DFT results

Formula & Space group & Case & Functional & Remark & Result \\
\hline
Zn$_{4}$Cu$_{4}$Ca(101) surface & I4/m & film thickness 11.4 Å & LDA & - & D(E) averaged from about 0.2 eV below to about 0.2 eV above E$_{F}$ 0.442 states/eV per atom \\
PtBa$_{3}$O$_{4}$ & I4/mmm & substitutional iron on the platinum site (FePt), substitution level 1/4 & LDA & - & total spin magnetic moment of the cell 2 Bohr magnetons; highest spin moment of any atom 1.800 Bohr magnetons \\
Sc$_{8}$Y(110) surface & I4/mmm & film thickness 6.9 Å & MS1 & - & theoretical band-gap energy 0.0 eV \\
NiFeB & Pmma & neutral boron vacancy (VB) (next to 3 Fe and 6 Ni), pure-element reservoirs, 36-atom supercell & MACE-MPA-0 (machine-learned potential) & - & formation energy E$_{f}$ 1.2 eV \\
BaSrUNiO6 & F-43m & - & HSE06 & - & bulk modulus B 128 GPa \\
Cu$_{3}$La$_{2}$Si & P6$_{3}$/mmc & - & r2SCAN & - & D(E) averaged from about 0.4 eV below to about 0.4 eV above E$_{F}$ 0.400 states/eV per atom \\
PbSr$_{4}$S$_{5}$ & I4/mmm & - & GAM & - & effective mass of electrons 0.27 mₑ \\
CrPd3Cu3 & P63/m & - & r2SCAN & not the ground state; without LO-TO splitting & top zone-centre optical mode 236 cm⁻¹ \\